First-principles data

Q: What does r²SCAN ΔSCF on r²SCAN+rVV10 geometries give for a surface Al atom (bonded to 7 Al, and to 2 O of the adsorbate; 0.2 Å above the adsorbate-free surface's top heavy atom) beside reacted RuO4 (split into O3Ru (on Al) and O (on Al)) on bare Al(111) (coverage 0.91 per nm²) (remark: its lab check passed, but had no case like this; other products may be lower)?
A: The Al 2p3/2 core-level binding energy relative to EF (calibrated against one experimental peak) is 73.50 eV, the Al 2p3/2 BE shift from the substrate signal is 0.85 eV, the initial-state part of BE(Al 2p3/2) − BE(substrate Al 2p3/2) is 0.45 eV and the final-state relaxation term in BE(Al 2p3/2) − BE(substrate Al 2p3/2) is 0.40 eV.

Task: estimate the HSE06 ΔSCF on r²SCAN+rVV10 geometries result for a surface Al atom (bonded to 3 N, and to O of the adsorbate; 1.7 Å below the adsorbate-free surface's top heavy atom) beside intact adsorbed MeOH on AlN(0001) with 0.75 F per top-layer Al atom (adsorption density 1.00 nm⁻²) (remark: its lab check passed, but had no case like this; the slab has an unscreened polarization field; the slab's own field lowers the top's lines by roughly 0.55 eV against the substrate's; its calibration, in a metal, may not carry over; a bond of the surface opens).
Answer: BE(Al 2p3/2) relative to E_vac of the surface prior to adsorption (single-line experimental calibration) 80.41 eV

Q: What does HSE06 ΔSCF on r²SCAN+rVV10 geometries give for a surface Al atom (bonded to 3 O, and to 2 O of the adsorbate; 0.5 Å below the adsorbate-free surface's top heavy atom) beside reacted acetylacetone (enol) (split into C5H7O2 (on Al) and H (on O)) on bare a-Al₂O₃ (adsorption density 0.90 nm⁻²) (remark: one small patch, and a learned potential made the glass; its calibration, in a metal, may not carry over; other products may be lower)?
A: The BE(Al 2p3/2) relative to E_vac of the surface prior to adsorption (single-line experimental calibration) is 79.95 eV.